Ca4PtAg2 (R-3m) by r²SCAN -> electronic DOS at the Fermi energy 0.54 per eV per atom
Ag2Ga3Al6 (R-3m) by r²SCAN -> electronic DOS at the Fermi energy 0.36 per eV per atom
Ti4Ga3 (P6/mmm) by r²SCAN -> electronic DOS at the Fermi energy 0.38 per eV per atom
Sr2Pd5Zn5 (Pmmm) by r²SCAN -> electronic DOS at the Fermi energy 0.31 per eV per atom